{"formula": "InNbTe₂O₈", "sg": "Pca2₁, orthorhombic", "xc": "r2SCAN meta-GGA", "C11 [GPa]": 144, "C12 [GPa]": 33.3, "C13 [GPa]": 61.6, "C22 [GPa]": 121, "C23 [GPa]": 31.8, "C33 [GPa]": 202}